* ordered Sr₀.₅Ca₀.₅As₂ in C2/m, no. 12: HSE formation energy from the elements -0.67 eV/atom
* Mg₅NiIn in P4/mmm, no. 123: GGA-PBEsol elastic stiffness constant C33 74.33 GPa, elastic stiffness constant C44 35.92 GPa, Voigt-Reuss-Hill Poisson ratio ν_VRH 0.251, polycrystalline P-wave velocity 5.143 km/s, polycrystalline transverse sound velocity 2.964 km/s, Θ_D (elastic) 359.9 K